Computed values

Q: What does WC give for the neutral H self-interstitial in monoclinic F₄H₄O₂RbV [C2/c, monoclinic] (24-site supercell)?
A: The net spin magnetisation per cell is 5 μ_B and the largest local spin magnetic moment μ_spin is 2.316 μ_B.

Task: estimate the r2SCAN+rVV10 result for Cd substituting for W (site 2 of 2) in monoclinic tungstic oxide [P2₁/c, monoclinic] (1 out of 8).
Answer: net spin magnetisation per cell 2 μ_B and largest local spin magnetic moment μ_spin 1.072 μ_B

Q: What does WC give for Co substituting for Ti in TiO2-II [Pbcn] (25% Co)?
A: The net spin magnetisation per cell is 1 μ_B and the largest local spin magnetic moment μ_spin is 0.642 μ_B.

Q: What does r2SCAN+rVV10 give for Sc substituting for Y in perovskite YTiO3 [Pnma] (1 in 8)?
A: The net spin magnetisation per cell is 8 μ_B and the largest local spin magnetic moment μ_spin is 0.709 μ_B.